Q: What does transition-state theory on rev-vdW-DF2//r2SCAN+rVV10 give for bis(2,4-dimethylpentadienyl)ruthenium adsorbed on a full inhibitor layer of butanethiol (bound by BuSH → C4H9S* + ½ H2; 6.1 per nm²) on clean (111) facet of Cu (1.48 nm² supercell, gas pressure 10 Pa) (remark: not checked against measurements; with estimated vibrations)?
A: The log10 of the equilibrium fractional coverage by the intact molecule, ignoring reactions (250 °C) is -12.3.

Task: estimate the transition-state theory on r2SCAN+rVV10 result for tetrakis(tert-butoxo)hafnium adsorbed on amorphous Al₂O₃ with 7.2 × 10¹⁴ F atoms/cm² (2.22 nm² supercell, gas pressure 10 Pa) (remark: not checked against measurements; includes a rearrangement of the surface; one patch of a glass that a learned potential made; the slab has a lower form).
Answer: log10 of the equilibrium fractional coverage by the intact molecule, ignoring reactions (250 °C) 0.0

Task: estimate the transition-state theory on r2SCAN+rVV10 result for H2 adsorbed on amorphous TiO₂ surface with an OH density of 4.1 nm⁻² and chemisorbed O-Ru(C₆H₆)(chd·H)* formed when Ru(C₆H₆)(chd) reacts at O-H* with H transferred to the chd ligand (1.46 nm² supercell, gas pressure 10 Pa) (remark: not checked against measurements; one patch of a glass that a learned potential made).
Answer: log10 of the equilibrium fractional coverage by the intact molecule, ignoring reactions (250 °C) -7.7

Q: What does transition-state theory on r2SCAN+rVV10 give for MoCl5 adsorbed on a full inhibitor layer of FC6H4NH2 (bound by FC6H4NH2 → C6H5NF* + ½ H2; 2.7 per nm²) on clean (110) facet of W (1.48 nm² supercell, gas pressure 10 Pa) (remark: not checked against measurements; each molecule is taken to wait as the bound ion; it binds more strongly between the inhibitors; the adsorbed precursor is ionized, so this holds only at about one per cell; with estimated vibrations)?
A: The log10 of the equilibrium fractional coverage by the intact molecule, ignoring reactions (400 °C) is -0.4.

Task: estimate the transition-state theory on r2SCAN+rVV10 result for bis(cyclopentadienyl)dimethylhafnium adsorbed on clean (110) facet of Mo (1.12 nm² supercell, gas pressure 10 Pa) (remark: the adsorbed molecule has a nearly broken bond).
Answer: log10 of the equilibrium fractional coverage by the intact molecule, ignoring reactions (250 °C) 0.0

Task: estimate the transition-state theory on HSE06-D3(BJ)//r2SCAN+rVV10 result for bis(ethylcyclopentadienyl)ruthenium adsorbed on a full inhibitor layer of butanethiol (bound by BuSH + NH2* → C4H9S* + NH3; 3.4 per nm²), less one molecule per cell, on Si(100)-(2×1) with one Si–NH₂ and one Si–H per dimer and all Si–NH₂ sites along the same edge of the row (1.18 nm² supercell, gas pressure 10 Pa) (remark: not checked against measurements; crowded by its periodic images; with estimated vibrations).
Answer: log10 of the equilibrium fractional coverage by the intact molecule, ignoring reactions (250 °C) -3.9

Task: estimate the transition-state theory on HSE06-D3(BJ)//r2SCAN+rVV10 result for tetrakis(dimethylamido)hafnium adsorbed on a full inhibitor layer of butanethiol (bound by BuSH → C4H9S* + H*; 0.8 per nm²) on bare amorphous HfO2 (1.19 nm² cell, gas at 10 Pa) (remark: not checked against measurements; one patch of a glass that a learned potential made; with estimated vibrations).
Answer: log10 of the equilibrium fractional coverage by the intact molecule, ignoring reactions (250 °C) 0.0

Q: What does transition-state theory on optB88-vdW//r2SCAN+rVV10 give for tricarbonyl(trimethylenemethane)ruthenium adsorbed on a full inhibitor layer of phenol (bound by phenol → C6H5O* + H*; 1.7 per nm²) on amorphous Si₃N₄ with 4.3×10¹⁴ cm⁻² NH₂ and 4.3×10¹⁴ cm⁻² NH (1.16 nm² supercell, gas pressure 10 Pa) (remark: not checked against measurements; one patch of a glass that a learned potential made; the slab has a lower form; with estimated vibrations)?
A: The log10 of the equilibrium fractional coverage by the intact molecule, ignoring reactions (250 °C) is -5.3.